{"formula": "C₁₇H₁₃F₄NOS", "sg": "#2", "xc": "r2SCAN+rVV10", "DOS effective mass m_d* of the conduction band [m_e]": 7.0, "conduction band effective density of states N_c at room temperature [cm^-3]": 4.7e+20, "energy distance from the lowest conduction band to the next [eV]": 0.01, "hole eff. mass [m_e]": 6.0, "m_h* (DOS) [m_e]": 6.6, "N_v at room temperature [cm^-3]": 4.2e+20}
{"formula": "Cs₃Ce₂YS₆", "sg": "#12", "xc": "r2SCAN+rVV10", "energy separation to the next valence band of the same spin [eV]": 0.00, "energy separation between the spin-up and spin-down valence-band maxima [eV]": 2.03}